DFT results

With hybrid DFT (HSE06), we obtain for SnCd₄SiO₈ (P2/m) a formation energy per atom of -1.52 eV/atom.
With PET-OMAD-S (machine-learned potential), we obtain for B₅Al₃PSb₇ (Pmm2) a formation energy per atom of 0.26 eV/atom.
Calculations on Pt₂HfS₆ (C2/m) with r2SCAN+D3(BJ) yield a formation energy per atom of -0.91 eV/atom.
With PET-MAD-S 1.6 (machine-learned potential), we obtain for HgNbI₄ (C2/m) (remark: doubtful: it includes the strain energy of another functional's geometry) a formation energy per atom of -0.55 eV/atom.